Simulation summary

DFT-r2SCAN gives Cs$_{2}$YF$_{5}$ in P4/mmm a field gradient Vzz (Cs) of -3.92 ×10²¹ V/m², a field gradient's asymmetry (Cs) of 0.42, a quadrupole coupling size (Cs) of 0.326 MHz, a highest NQR line (Cs) of 0.068 MHz, a field gradient Vzz (Y) of 6.88 ×10²¹ V/m² and a field gradient's asymmetry (Y) of 0.00. DFT-r2SCAN gives HfZr3Ag2 in P4mm a field gradient Vzz (Hf) of 5.04 ×10²¹ V/m², a field gradient's asymmetry (Hf) of 0.00, a quadrupole coupling size (Hf) of 410 MHz and a highest NQR line (Hf) of 88.0 MHz. DFT-r2SCAN gives BaMg$_{3}$Pb$_{2}$ in C2/m a field gradient Vzz (Ba) of 3.50 ×10²¹ V/m², a field gradient's asymmetry (Ba) of 0.53, a quadrupole coupling size (Ba) of 20.0 MHz and a highest NQR line (Ba) of 10.5 MHz. DFT-r2SCAN predicts that Cd(SO$_{2}$)$_{2}$(AsF$_{6}$)$_{2}$ in Fdd2 has a field gradient Vzz (S) of -17.2 ×10²¹ V/m², a field gradient's asymmetry (S) of 0.59, a quadrupole coupling size (S) of 28.8 MHz and a highest NQR line (S) of 15.2 MHz. r²SCAN+U gives TlBa2PrCu2O7 in P4/mmm a field gradient Vzz (Tl) of -57.2 ×10²¹ V/m², a field gradient's asymmetry (Tl) of 0.00, a field gradient Vzz (Ba) of -8.49 ×10²¹ V/m², a field gradient's asymmetry (Ba) of 0.00, a quadrupole coupling size (Ba) of 48.4 MHz and a highest NQR line (Ba) of 24.2 MHz. DFT-r2SCAN predicts that KSrYWO$_{6}$ in F$\bar{4}$3m has a field gradient Vzz (K) of 0.00 ×10²¹ V/m², a field gradient Vzz (Sr) of 0.00 ×10²¹ V/m², a field gradient Vzz (Y) of 0.00 ×10²¹ V/m², a field gradient Vzz (W) of 0.00 ×10²¹ V/m², a field gradient Vzz (O) of -1.55 ×10²¹ V/m² and a field gradient's asymmetry (O) of 0.81. r²SCAN+rVV10 predicts that K$_{3}$PaSe$_{4}$ in Cmmm has a field gradient Vzz (Pa) of -27.6 ×10²¹ V/m² and a field gradient's asymmetry (Pa) of 0.84. DFT-r2SCAN predicts that SrAgW$_{2}$O$_{8}$ in P$\bar{1}$ has a field gradient Vzz (Ag) of -2.50 ×10²¹ V/m², a field gradient's asymmetry (Ag) of 0.97, a field gradient Vzz (Sr) of 8.72 ×10²¹ V/m², a field gradient's asymmetry (Sr) of 0.44, a quadrupole coupling size (Sr) of 64.3 MHz and a highest NQR line (Sr) of 10.5 MHz. r²SCAN+rVV10 predicts that K$_{2}$SnTa$_{6}$Br$_{18}$ in R$\bar{3}$ has a field gradient Vzz (Ta) of -13.5 ×10²¹ V/m², a field gradient's asymmetry (Ta) of 0.05, a quadrupole coupling size (Ta) of 1038 MHz and a highest NQR line (Ta) of 222 MHz. DFT-r2SCAN gives Ca$_{2}$Ir$_{3}$AuGe$_{4}$ in P$\bar{4}$m2 a field gradient Vzz (Ca) of 1.44 ×10²¹ V/m², a field gradient's asymmetry (Ca) of 0.34, a quadrupole coupling size (Ca) of 1.42 MHz and a highest NQR line (Ca) of 0.300 MHz. DFT-r2SCAN predicts that HfZr4C5 in I4/mmm has a field gradient Vzz (Hf) of -3.35 ×10²¹ V/m², a field gradient's asymmetry (Hf) of 0.00, a quadrupole coupling size (Hf) of 273 MHz and a highest NQR line (Hf) of 58.5 MHz. DFT-r2SCAN gives ScTi2V in P4/mmm a field gradient Vzz (Sc) of -2.79 ×10²¹ V/m², a field gradient's asymmetry (Sc) of 0.00, a quadrupole coupling size (Sc) of 14.8 MHz, a highest NQR line (Sc) of 3.18 MHz, a field gradient Vzz (Ti) of 0.13 ×10²¹ V/m² and a field gradient's asymmetry (Ti) of 0.00. DFT-r2SCAN gives LaMg$_{2}$Ni in Cmcm a field gradient Vzz (La) of -4.86 ×10²¹ V/m², a field gradient's asymmetry (La) of 0.01, a quadrupole coupling size (La) of 24.2 MHz, a highest NQR line (La) of 5.19 MHz, a field gradient Vzz (Mg) of -0.60 ×10²¹ V/m² and a field gradient's asymmetry (Mg) of 0.90. DFT-r2SCAN predicts that Zr$_{6}$Zn$_{6}$N in Fd$\bar{3}$m has a field gradient Vzz (Zr) of 8.03 ×10²¹ V/m², a field gradient's asymmetry (Zr) of 0.36, a quadrupole coupling size (Zr) of 34.2 MHz, a highest NQR line (Zr) of 10.0 MHz and a field gradient Vzz (N) of 0.00 ×10²¹ V/m². DFT-r2SCAN predicts that MgTiIrPt in I$\bar{4}$m2 has a field gradient Vzz (Mg) of -0.11 ×10²¹ V/m², a field gradient's asymmetry (Mg) of 0.00, a quadrupole coupling size (Mg) of 0.515 MHz, a highest NQR line (Mg) of 0.154 MHz, a field gradient Vzz (Ti) of -0.59 ×10²¹ V/m² and a field gradient's asymmetry (Ti) of 0.00. DFT-r2SCAN gives NiPd$_{9}$Zn$_{2}$ in P4/mmm a field gradient Vzz (Ni) of 6.65 ×10²¹ V/m², a field gradient's asymmetry (Ni) of 0.00, a quadrupole coupling size (Ni) of 26.0 MHz, a highest NQR line (Ni) of 13.0 MHz and a field gradient Vzz (Zn) of -0.03 ×10²¹ V/m².